K₂Fe(SO₄)₂·6H₂O in P2₁/c by r2SCAN+U -> stiffness matrix element C46 -0.3 GPa
C₂H₃ClCuN in Pnma by r2SCAN+rVV10 -> 1s orbital population per H atom (occupied states) 0.6, VBM-referenced center of mass of the occupied H 1s partial DOS -6.96 eV, 3p orbital population per Cl atom (occupied states) 5.6, VBM-referenced center of mass of the occupied Cl 3p partial DOS -3.98 eV
ZnPtMg₂ in Cmcm by DFT (r2SCAN) -> ε″ (interband, 0.5 eV) 88, ε″ (interband, 0.75 eV) 53, ε″ (interband, 1 eV) 28, ε″ (interband, 1.25 eV) 21, ε″ (interband, 1.5 eV) 28, ε″ (interband, 2 eV) 20
Sr₃Se₂S in P3̄m1 by DFT (r2SCAN) -> r²SCAN energy gap without spin-orbit interaction 2.66 eV